First-principles data

Q: What does r²SCAN with HSE06 band edges give for La at the Al position (La_Al) in ordered Sc0.125Al0.875N [Cm] (chemically ordered alloy, 2a site, 4 N neighbors, mean bond length 1.91 Å)?
A: The max. stable charge state q is 1 e.

Q: What does r²SCAN-D4//ωB97X-D3(BJ) give for gaseous SnMe3(dmae) (name: (2-dimethylaminoethoxo)trimethyltin) (remark: not checked against measurements; the ion is at best metastable; a dipole-bound anion wouldn't show in this basis)?
A: The EA_adiab is -0.22 eV.

Task: estimate the rev-vdW-DF2 result for SiBr2Cl(ads) → SiBrCl(ads) + Br(ads) on Si-terminated C54-phase TiSi2(111) (remark: this method missed its lab check).
Answer: reaction barrier measured from the adsorbed reactant 0.12 eV

Q: What does optB88-vdW//rev-vdW-DF2 give for an additional NH on Mo(110) already covered with 12.5 NH/nm² (lateral cell area: 1.12 nm²) (remark: the same calculation in rev-vdW-DF2 missed its lab check on clean surfaces; the layer rearranges into a higher form than its reference, and a lower one may exist)?
A: The formation energy w.r.t. NH3(g) + H2(g) is -0.58 eV and the change in E_ads with respect to the pristine surface (positive = less strongly bound) is 0.91 eV.